[ωB97M-V/SMD//B3LYP-D4 with 12 explicit outer waters] aqueous-phase [Ge(C₂O₄)(H₂O)], trigonal pyramidal, singlet, ligand bound by 2 carboxyl O; ligand, in any protonation state: oxalate: total intrinsic atomic orbital charge on the outer waters = 0.13 e
[ωB97M-V/SMD//B3LYP-D4 with 12 explicit outer waters] [WF₄(OH)₂]²⁻ dianion in the aqueous phase, S = 1 state in an octahedral environment: total intrinsic atomic orbital charge on the outer waters = -0.46 e
[ωB97M-V/SMD//B3LYP-D4 with 12 explicit outer waters] [Co(C₆H₅N₃)₂(H₂O)₄]²⁺ in aqueous solution, octahedral, quartet, ligand bound by 2 ring N, protonated at ring N ×2; ligand, in any protonation state: benzotriazole: total intrinsic atomic orbital charge on the outer waters = 0.45 e
[ωB97M-V/SMD//B3LYP-D4 with 12 explicit outer waters] [Cd(C₂H₇NO)(OH)(H₂O)₄]⁺ in aqueous solution, octahedral, singlet, ligand bound by 1 amine N, protonated at alcohol O; ligand, in any protonation state: ethanolamine: total intrinsic atomic orbital charge on the outer waters = 0.23 e
[ωB97M-V/SMD//B3LYP-D4 with 12 explicit outer waters] [Ba(C₂H₄NO₂)(H₂O)₈]⁺ in aqueous solution, capped square antiprismatic, singlet, ligand bound by 1 carboxyl O; ligand, in any protonation state: glycinate: total intrinsic atomic orbital charge on the outer waters = 0.18 e
[ωB97M-V/SMD//B3LYP-D4 with 12 explicit outer waters] aqueous [Ir(C2H4NO2)(H2O)4]²⁺, octahedral, singlet, ligand bound by 1 amine N and 1 carboxyl O; ligand, in any protonation state: glycinate: total intrinsic atomic orbital charge on the outer waters = 0.64 e
[ωB97M-V/SMD//B3LYP-D4 with 12 explicit outer waters] aqueous [Ba(C6H5O7)(H2O)5]⁻, dodecahedral, singlet, ligand bound by 1 alcohol OH and 2 carboxyl O, protonated at coordinated alcohol O; ligand, in any protonation state: citrate: total intrinsic atomic orbital charge on the outer waters = -0.23 e
[ωB97M-V/SMD//B3LYP-D4 with 12 explicit outer waters] aqueous-phase [Pd(C₂H₃O₂)(OH)(H₂O)₂], square planar, singlet, ligand bound by 1 carboxyl O; ligand, in any protonation state: acetate: total intrinsic atomic orbital charge on the outer waters = 0.01 e
[ωB97M-V/SMD//B3LYP-D4 with 12 explicit outer waters] [Cd(C₃H₂O₄)₂(H₂O)₃]²⁻ dianion in the aqueous phase, octahedral, singlet, ligand bound by 3 carboxyl O; ligand, in any protonation state: malonate (remark: a structure keeps a stray imaginary mode): total intrinsic atomic orbital charge on the outer waters = -0.45 e
[ωB97M-V/SMD//B3LYP-D4 with 12 explicit outer waters] [Cu(H₂PO₄)₃(H₂O)₂]⁻ anion in water, square pyramidal, doublet, ligand bound by 3 phosphoryl O, protonated at phosphoryl O ×6; ligand, in any protonation state: phosphate (remark: a species may have a lower form): total intrinsic atomic orbital charge on the outer waters = 0.07 e
[ωB97M-V/SMD//B3LYP-D4 with 12 explicit outer waters] [Ti(C₄H₄O₆)(H₂O)₄]⁺ in aqueous solution, octahedral, doublet, ligand bound by 1 alcohol O and 1 carboxyl O, protonated at alcohol O and carboxyl O; ligand, in any protonation state: L-tartrate: total intrinsic atomic orbital charge on the outer waters = 0.34 e
[ωB97M-V/SMD//B3LYP-D4 with 12 explicit outer waters] [Sc(C₆H₄O₂)(H₂O)₄]⁺ in aqueous solution, octahedral, singlet, ligand bound by 2 phenolic O; ligand, in any protonation state: catecholate: total intrinsic atomic orbital charge on the outer waters = 0.38 e